* α-cristobalite SiO2(101) with 4.9 single silanols per nm², band of the bend of CH bonded to two C and Hf (mixed with the C-C stretch of CH bonded to two C and Hf; the 4th highest in wavenumber of 6 such; 4 modes per cell) at the reacting site after the step O-H* + HfCp2Me2 → O-Hf(C5H5)2Me* + CH4, 1.6 nm² cell: rev-vdW-DF2 (remark: such values missed their lab check in r2SCAN+rVV10; the product may have lower forms) harmonic band position averaged over modes with intensities as weights 1005 cm^-1